Calculated properties

| Formula | Functional | Interfacial work of separation [J m-2] | Shortest film–substrate distance [Å] | V_CPD [eV] |
|---|---|---|---|---|
| Co2MnSi(110) deposited on Pt2Si(112) | r2SCAN+rVV10 | 4.20 | 2.35 | -0.56 |